Formula & Symmetry & Theory & Remark & Hole conductivity effective mass (directional harmonic mean) [m_0] \\
\hline
GeMg$_{2}$N$_{4}$Si & Pc & PBEsol+D3 & - & 1.498 \\
Pb$_{4}$SeSnTe$_{4}$ & R3m & DFT (PBEsol) & doubtful & 0.085 \\